Simulation summary

r2SCAN predicts that SrMgPt (Pnma) has a computed VBM–CBM gap of 0.00 eV.

HSE06 gives HoCu3I6 (Pmn2_1) (remark: 4f levels left out) a computed VBM–CBM gap of 2.95 eV.